LiAgPdH2 in Cmcm; DFT-PBEsol (remark: doubtful: it includes the strain energy of another functional's geometry); energy relative to the composition-weighted average of Li2PdH2 and Ag2PdH2 in their I4/mmm forms -19.29 meV atom⁻¹